{"formula": "rock-salt polymorph of MgO", "case": "(111) film clamped to the lattice of VN, space group R-3m", "xc": "DD-PBE0 on r²SCAN+rVV10 geometries", "remark": "not checked against measurements", "computed band gap [eV]": 8.47}
{"formula": "non-polar orthorhombic (Pbcn) HfO2 with Ce on 12.5% of the cation sites, with the dopants filling adjacent cation planes in turn, normal to the polar phase's a axis", "case": "stress-free, Hf28Ce4O64 cell", "xc": "HSE06 on r²SCAN+rVV10 geometries", "remark": "not checked against measurements", "computed band gap (counting any defect levels) [eV]": 4.20}
{"formula": "FE-phase HfO₂ (Pca21) with [La] = 6.25% of cation sites, compensating [V_O] = 1.56% of O sites and the dopants filling consecutive cation c-planes one by one", "case": "stress-free, Hf30La2O63 cell, lowest unconstrained path found for polarization reversal in 32 formula units", "xc": "HSE06 on r²SCAN+rVV10 geometries", "computed band gap (at the transition state) [eV]": 4.95}
{"formula": "Ce-substituted ZrO₂ with the tetragonal P42/nmc structure and an Ce cation fraction of 37.5%", "case": "stress-free, one quasi-random Zr20Ce12O64 cell", "xc": "hybrid DFT (HSE06)", "remark": "not checked against measurements", "computed band gap (counting any defect levels) [eV]": 3.93}
{"formula": "m-phase HfO₂ (P21/c) with a titanium content of 6.25% of all cations", "case": "clamped to the polar phase's (111) plane at -2% biaxial strain, in its own lowest orientation, one quasi-random Hf30Ti2O64 cell", "xc": "HSE06 on r²SCAN+rVV10 geometries", "remark": "not checked against measurements; the monoclinic phase is strongly distorted", "computed band gap (counting any defect levels) [eV]": 4.98}
{"formula": "single GeSe sheet adopting the SnS crystal structure", "case": "relaxed from a polar start", "xc": "HSE06 on r²SCAN+rVV10 geometries", "remark": "not checked against measurements", "computed band gap [eV]": 1.88}
{"formula": "orthorhombic Pca2₁ ZrO₂", "case": "(001) film at +1% biaxial strain", "xc": "G0W0@r²SCAN on r²SCAN+rVV10 geometries", "remark": "not checked against measurements", "computed band gap [eV]": 5.74}
{"formula": "Sc-doped, O-deficient tetragonal ZrO₂ (P42/nmc) with Sc on 6.25% of cation sites and compensating vacancies on 1.56% of O sites", "case": "clamped to the polar phase's (111) plane at -2% biaxial strain, in its own lowest orientation, one quasi-random Zr30Sc2O63 cell", "xc": "r²SCAN+rVV10", "remark": "not checked against measurements", "computed band gap (counting any defect levels) [eV]": 4.48}
{"formula": "perovskite polymorph of LaAlO₃", "case": "(110) film at 0% biaxial strain, space group R-3c", "xc": "HSE06 on r²SCAN+rVV10 geometries", "remark": "not checked against measurements; its symmetry isn't settled", "computed band gap [eV]": 5.30}
{"formula": "vacancy-compensated Ba-doped Hf₀.₅Zr₀.₅O₂ (monoclinic, P21/c) with 6.25% Ba on cation sites and 3.12% vacancies on O sites", "case": "clamped to the polar phase's (111) plane at -2% biaxial strain, in its own lowest orientation, one quasi-random Hf15Zr15Ba2O62 cell", "xc": "DFT (LDA)", "remark": "not checked against measurements", "computed band gap (counting any defect levels) [eV]": 3.67}
{"formula": "Lu/Ta-codoped HfO₂ in the antipolar Pbca phase, 6.25 cation% Lu and 6.25 cation% Ta", "case": "stress-free, one quasi-random Hf28Lu2Ta2O64 cell", "xc": "r²SCAN+rVV10", "remark": "not checked against measurements", "computed band gap (counting any defect levels) [eV]": 4.22}
{"formula": "polar orthorhombic (Pca21) HfO2 with Si on 6.25% of the cation sites", "case": "(001) film at -2% biaxial strain, one quasi-random Hf30Si2O64 cell", "xc": "HSE06 on r²SCAN+rVV10 geometries", "remark": "not checked against measurements", "computed band gap (counting any defect levels) [eV]": 5.96}
{"formula": "TiO₂ crystallized in the anatase phase", "case": "(112) film at +2% biaxial strain, space group C2/c", "xc": "DFT (PBEsol)", "remark": "not checked against measurements", "computed band gap [eV]": 2.12}
{"formula": "zinc- and molybdenum-codoped wurtzite GaN, with 12.5% and 4.17% of cation sites occupied, respectively", "case": "stress-free, one quasi-random Ga40Zn6Mo2N48 cell", "xc": "DFT (r2SCAN)", "remark": "the same calculation in HSE06 missed its lab check", "computed band gap (counting any defect levels) [eV]": 0.74}
{"formula": "rutile TiO2 with 2 In for Ti and 2 interstitial Li in 8 formula units", "case": "lowest arrangement found, stress-free, space group C2", "xc": "DFT (LDA)", "remark": "not checked against measurements", "computed band gap [eV]": 2.38}
{"formula": "Sc-doped rutile TiO₂ with 2 Sc replacing Ti and 1 O vacancy per 8 formula units", "case": "lowest arrangement found, (110) film at +2% biaxial strain, space group Imm2", "xc": "DD-PBE0 on r²SCAN+rVV10 geometries", "remark": "not checked against measurements; for one orientation of the dopants", "computed band gap [eV]": 3.66}
{"formula": "zinc blende Zn0.67Mg0.33O with Ge on 2.08% of the cation sites and compensating vacancies on 2.08% of the cation sites", "case": "stress-free, one quasi-random Zn30Mg16GeO48 cell", "xc": "r²SCAN+rVV10", "remark": "the same calculation in HSE06 missed its lab check", "computed band gap (counting any defect levels) [eV]": 1.56}
{"formula": "antipolar o-Hf₀.₅Zr₀.₅O₂ (Pbca) containing 6.25% Gd and 6.25% Ga on a cation basis plus compensating V_O on 3.12% of the O sublattice", "case": "stress-free, one quasi-random Hf14Zr14Gd2Ga2O62 cell", "xc": "DFT (LDA)", "remark": "not checked against measurements; 4f levels left out", "computed band gap (counting any defect levels) [eV]": 3.68}
{"formula": "vacancy-compensated Sr-doped Pca2₁ ZrO₂, Sr on 3.12% of cation sites and vacancies on 1.56% of O sites", "case": "(111) film at 0% biaxial strain, one quasi-random Zr31SrO63 cell, lowest unconstrained path found for polarization reversal in 32 formula units", "xc": "HSE06 on r²SCAN+rVV10 geometries", "computed band gap (at the transition state) [eV]": 5.41}
{"formula": "Be-doped, O-deficient tetragonal Hf₀.₅Zr₀.₅O₂ (P42/nmc) with Be on 6.25% of cation sites and compensating vacancies on 3.12% of O sites", "case": "stress-free, one quasi-random Hf15Zr15Be2O62 cell", "xc": "r²SCAN+rVV10", "remark": "not checked against measurements", "computed band gap (counting any defect levels) [eV]": 4.59}
{"formula": "single-layer Ga₂Se₃ with an α-In₂Se₃-type structure", "case": "at +1% biaxial strain, relaxed from a polar start, fourfold metal below and sixfold above", "xc": "HSE06 on r²SCAN+rVV10 geometries", "remark": "not checked against measurements", "computed band gap [eV]": 1.78}
{"formula": "Y-doped rutile TiO₂ with 2 Y replacing Ti and 1 O vacancy per 8 formula units", "case": "lowest arrangement found, (110) film at 0% biaxial strain, space group Imm2", "xc": "DFT (LDA)", "remark": "not checked against measurements; for one orientation of the dopants", "computed band gap [eV]": 2.54}
{"formula": "polar orthorhombic (Pca21) ZrO2 with Sr on 6.25% of the cation sites and compensating vacancies on 3.12% of the O sites", "case": "(001) film at 0% biaxial strain, one quasi-random Zr30Sr2O62 cell", "xc": "DFT (PBEsol)", "remark": "not checked against measurements", "computed band gap (counting any defect levels) [eV]": 3.49}
{"formula": "Pca2_1 ZrO₂:(Al,Ge) with 12.5% Al and 6.25% Ge on the cation sublattice and 3.12% charge-compensating V_O on the O sublattice", "case": "stress-free, one quasi-random Zr26Al4Ge2O62 cell", "xc": "hybrid DFT (HSE06)", "remark": "not checked against measurements; the polar phase is strongly distorted", "computed band gap (counting any defect levels) [eV]": 5.29}
{"formula": "5-layer MoS₂ with AbA BcB CaC AbA BcB stacking", "case": "sites lettered from the bottom, anions in capitals", "xc": "HSE06 on r²SCAN+rVV10 geometries", "remark": "not checked against measurements", "computed band gap [eV]": 1.42}
{"formula": "Pca2_1 HfO₂:(Al,Si) with 6.25% Al and 3.12% Si on the cation sublattice and 1.56% charge-compensating V_O on the O sublattice", "case": "stress-free, one quasi-random Hf29Al2SiO63 cell, uniform polarization reversal with oxygen crossing the cation planes, through Pbcm", "xc": "HSE06 on r²SCAN+rVV10 geometries", "computed band gap (at the transition state) [eV]": 5.20}
{"formula": "zinc blende GaN co-doped with 4.17% Mg and 4.17% Hf on the cation sites", "case": "stress-free, one quasi-random Ga44Mg2Hf2N48 cell", "xc": "HSE06 on r²SCAN+rVV10 geometries", "remark": "this method missed its lab check", "computed band gap (counting any defect levels) [eV]": 2.82}
{"formula": "rutile TiO2 with 1 Lu for Ti and 1 Ta for Ti in 8 formula units", "case": "lowest arrangement found, stress-free, space group Cm", "xc": "DD-PBE0 on r²SCAN+rVV10 geometries", "remark": "not checked against measurements; 4f levels left out", "computed band gap [eV]": 3.38}
{"formula": "AlN (wurtzite, P6_3mc)", "case": "(0001) film at +2% biaxial strain, lowest unconstrained path found for polarization reversal in 48 formula units", "xc": "HSE06 on r²SCAN+rVV10 geometries", "computed band gap (at the transition state) [eV]": 4.86}
{"formula": "Al-doped, O-deficient tetragonal HfO₂ (P42/nmc) with Al on 6.25% of cation sites and compensating vacancies on 1.56% of O sites", "case": "clamped to the polar phase's (111) plane at +3% biaxial strain, in its own lowest orientation, one quasi-random Hf30Al2O63 cell", "xc": "DFT (LDA)", "remark": "not checked against measurements; the tetragonal cell is distorted, and is tetragonal only on average", "computed band gap (counting any defect levels) [eV]": 4.27}
{"formula": "anatase TiO2 with 4 Al for Ti and 2 O vacancies in 12 formula units", "case": "lowest arrangement found, stress-free, space group C2/c", "xc": "DD-PBE0 on r²SCAN+rVV10 geometries", "remark": "not checked against measurements", "computed band gap [eV]": 5.15}
{"formula": "polar orthorhombic (Pca21) HfO2 with Sr on 6.25% of the cation sites and compensating vacancies on 3.12% of the O sites, with the dopants filling adjacent cation planes in turn, normal to the polar phase's b axis", "case": "stress-free, Hf30Sr2O62 cell, uniform polarization reversal through the tetragonal structure", "xc": "HSE06 on r²SCAN+rVV10 geometries", "remark": "the tetragonal structure is no minimum here, so the path may pass by others", "computed band gap (at the transition state) [eV]": 5.07}